Calculated properties

crystal  space group  system  theory  remark  formation energy [eV per atom]
InGaAlAs3  Cm  -  PET-OMat-S+D3(BJ) (machine-learned potential)  -  -0.28
AuAgGa4  Pmn21  -  PET-OMat-S (machine-learned potential)  -  -0.06
CdSb2SnS6  -  free-standing 2D crystal  GGA-PBE  doubtful: it includes the strain energy of another functional's geometry  -0.12
GdTaO4  P2/c  -  MACE-MPA-0 (machine-learned potential)  -  -3.41